Computed values

crystal	symmetry	system	functional	mean of the two principal surface stresses (tension positive) [N/m]
Zn<sub>2</sub>SrP<sub>2</sub>	#164	(0001) surface plane, outermost layer Zn, subsurface P	r2SCAN meta-GGA	0.9
PtBi<sub>3</sub>O<sub>7</sub>	#20	(110) surface plane, outermost layer 2 Bi, subsurface 2 O	r2SCAN meta-GGA	1.1
BiNiLa<sub>2</sub>	#62	(101) surface plane, outermost layer Bi, subsurface La	r2SCAN+rVV10	0.7
La<sub>3</sub>CS<sub>2</sub>	#70	(001) surface plane, outermost layer a half layer of La<sub>2</sub>S<sub>2</sub>, subsurface S, C, 2 La, 2 La, C, S and La<sub>2</sub>S<sub>2</sub>	r2SCAN meta-GGA	0.5
LaRhAl6	P4/mmm	(001) surface, ending in half a plane of La over Al	r2SCAN meta-GGA	2.3
pyrite-type RhSe<sub>2</sub>	-	(111) surface plane, outermost layer 3 Se, subsurface Se	r2SCAN meta-GGA	1.7
Y3Pt	Pnma	(010) surface, ending in Y over YPt	r2SCAN meta-GGA	0.3
CoSi<sub>2</sub>	#64	(001) surface plane, outermost layer a half layer of Si, subsurface Si	r2SCAN meta-GGA	-0.1
FeTi2O5	Cmcm	(100) surface, ending in half a plane of FeTi2O5 over FeTi2O5	r2SCAN+U	2.1
Ca2SnGe2	P4/mbm	(100) surface, ending in Ca over Ge	r2SCAN meta-GGA	0.4
CrB<sub>2</sub>	#194	(10-10) surface plane, outermost layer B (out of Cr<sub>2</sub>B<sub>3</sub>), subsurface a half layer of B, Cr<sub>2</sub>B<sub>2</sub> (out of Cr<sub>2</sub>B<sub>3</sub>) and Cr<sub>2</sub>B<sub>3</sub>	r2SCAN meta-GGA	-2.8
Pd<sub>4</sub>Nb<sub>5</sub>P<sub>4</sub>	#87	(100) surface plane, outermost layer P, subsurface Nb and NbPd	r2SCAN meta-GGA	2.2